Calculated properties

| compound | space group | system | functional | remark | result | measured |
|---|---|---|---|---|---|---|
| Er2In2NiSn4 | Cmmm | - | r2SCAN+rVV10 | - | ρ_calc 8.72 g/cm3; E_hull (compound itself excluded from the hull) 19 meV atom⁻¹; N(EF) 0.40 per eV per atom | - |
| BaCuSn2 | Cmcm | (131) surface | LDA | - | vacuum work function 3.61 eV | - |
| BaO3Zn2 | Immm | - | r2SCAN+rVV10 | - | computed smallest direct gap 2.64 eV | - |
| CsCl-type AlGd(100) surface | Pm-3m | - | r²SCAN | - | surface energy per unit area 1.36 J/m² | - |
| CoAl2O4 | Fd-3m | - | HSE06 | - | site magnetic moment (max.) 2.50 μ_B; saturation magnetization 0.00 T; ferromagnetic stabilization energy relative to the lowest competing magnetic order -10 meV per magnetic atom | ordered moment = 1.9 μB (spinel, for Co, collinear, along [001]) |
| H6MgSr2 | P-3m1 | - | r2SCAN+rVV10 | - | enthalpy of formation -0.57 eV per atom | - |
| CoLa3Zn | C2/m | - | r²SCAN | - | ρ_calc 6.73 g/cm3; E_hull (compound itself excluded from the hull) 57 meV atom⁻¹; E_coh per atom 3.71 eV per atom; N(EF) 0.68 per eV per atom | - |
| CePtZn(210) surface | Pnma | - | r²SCAN | - | vacuum work function 3.18 eV | - |
| half-Heusler BiDyNi(210) surface | - | spin-paired calculation | r²SCAN | - | surface energy per unit area 1.30 J/m² | - |
| Nb2O8ZnZr | P2 | - | r²SCAN | - | κ_lat along the a axis at 300 K from the phonon Boltzmann equation in r2SCAN 3.40 W/m-K; phonon thermal conductivity along b at 300 K from r²SCAN Boltzmann transport calculations 2.06 W/m-K; c-axis lattice thermal conductivity at 300 K from the Boltzmann transport equation with r2SCAN 4.35 W/m-K; phonon mean-free-path at a normalised accumulated thermal conductivity of 0.5 at 300 K (Peierls–Boltzmann equation, r²SCAN) 13.5 nm; isotope-pure κph at T = 300 K, averaged over directions (BTE, r2SCAN) 3.29 W/m-K; 4-phonon to total scattering rate ratio for heat-carrying modes (phonon BTE, r2SCAN, 300 K) 9.2 % | - |
| Y2ZrO5 | C2/c | - | HSE06 | - | computed smallest direct gap 4.80 eV | - |
| AgGaMgSe3 | I-42d | - | r2SCAN+rVV10 | - | maximum thickness-shear mode (TSM) coupling k² 2.3 %; largest thin-film transverse piezoelectric coefficient e31,f 0.22 C/m²; (e31,f²/ε)_max 0.6 GPa; clamped piezoelectric film sensing FoM 2.8 GV/m | - |
| La4Re6O19 | I23 | - | r²SCAN | - | ρ_calc 8.85 g/cm3; E_hull (compound itself excluded from the hull) -11 meV atom⁻¹; E_coh per atom 6.43 eV per atom; N(EF) 0.09 per eV per atom | - |
| Y2O2Se (yttrium oxyselenide) | P-3m1 | - | r²SCAN | - | total magnetic moment per atom 0.00 μ_B/atom | - |
| CEr2Te | R-3m | - | r2SCAN+rVV10 | 4f levels left out | computed band gap 0.00 eV | - |
| trigonal Bi2Ge2Te5 | - | gap: HSE06, wavelength: 193, thickness: 500 | r2SCAN+D4 with independent particles and HSE06's gap, where absorption reaches 1 per μm | by direct transitions alone, 0.09 eV above the indirect gap | optical absorption edge taken at α = 1 μm⁻¹ 1.12 eV | - |
| FeRu8 | I4/mmm | - | r²SCAN | - | bulk elastic modulus 295 GPa | - |
| CuORb | I4/mmm | - | r2SCAN+U+rVV10 | - | computed smallest direct gap 1.87 eV | - |
| ordered AlAs0.5P0.5 | P-4m2 | - | HSE06 | - | computed smallest direct gap 2.13 eV; ρ_calc 3.06 g/cm3; E_hull (compound itself excluded from the hull) 8 meV atom⁻¹ | - |
| GaSr2(210) surface | Pnma | - | PBEsol | - | surface energy per unit area 0.55 J/m² | - |
| Mg3V2O8 | Cmce | - | HSE06 | - | ω_max(Γ) in HSE06 without LO-TO splitting 951 cm-1; HSE06 Raman efficiency of the most intense line above 50 cm⁻¹ 162.9 10⁻⁹ per cm and steradian; HSE06 differential Raman cross section per unit volume summed over all non-LO lines above 50 cm⁻¹ 389.0 10⁻⁹ per cm and steradian; fraction of the total integrated Raman intensity in the strongest peak (HSE06) 42 %; wavenumber of the most intense Raman band calculated with HSE06 911 cm-1 | - |
| GeMg6O8 | Fm-3m | temperature: 300 | HSE06 | - | κL along the highest-κL direction (BTE, HSE06, 300 K) 13.79 W/m-K; orientation-averaged phonon thermal conductivity at 300 K excluding phonon-isotope scattering (BTE with the HSE06 hybrid functional) 14.15 W/m-K; fraction of the scattering of heat-carrying phonons arising from four-phonon (4ph) processes in an HSE06 Boltzmann transport calculation at 300 K 3.3 %; thermal-conductivity-weighted median phonon mean free path at 300 K from HSE06 BTE calculations 49.2 nm; lattice thermal conductivity along the a axis at 300 K from the Boltzmann transport equation with HSE06 13.79 W/m-K; κ_lat along the b axis at 300 K from the phonon Boltzmann equation in HSE06 13.79 W/m-K | - |
| As4CdGa2Ge(102) surface | I-42m | - | r2SCAN+rVV10 | - | surface energy per unit area 0.77 J/m² | - |
| BaGaO7YZn3 | P6_3mc | - | DD-r2SCANH with spin-orbit coupling | - | computed band gap 5.23 eV | - |